Computed values

HfO2 (space group P42/nmc) by DFT (PBEsol) → ΔE relative to P21/c 46.46 meV per atom